Calculated properties

With r2SCAN+U, we obtain for V3MgO7 (Pnma) (remark: without scattering by spins) a directionally averaged isotopically pure lattice thermal conductivity κ_lat at 300 K from the Boltzmann transport equation with r²SCAN+U of 2.34 W/(m K).